Crystal, Space group, Theory, Remark, E_f [eV atom⁻¹]
tetragonal MgSn₂O₃, No. 129, MACE-MPA-0 (machine-learned potential), doubtful: it includes the strain energy of another functional's geometry, -1.8
orthorhombic Nb₃Zr₂CN₄, No. 71, MACE-MPA-0 (machine-learned potential), -, -1.2
tetragonal LiBPbO₄, No. 82, DFT-LDA, doubtful: it includes the strain energy of another functional's geometry, -1.9
rhombohedral ZnSnN₂ (zinc tin nitride), No. 160, PET-MAD-S 1.6 (machine-learned potential), -, 0.0
Ga5AlAsSb5, Pmm2, DFT (PBEsol), -, -0.1
InSbSeTe2, R3m, r²SCAN+D4, doubtful: it includes the strain energy of another functional's geometry, -0.3
monoclinic CoFeSi₂, No. 4, SevenNet-l3i5 (machine-learned potential), -, -0.6
Pd2CoNiO4, C2/m, DFT (PBEsol), doubtful: it includes the strain energy of another functional's geometry, -0.8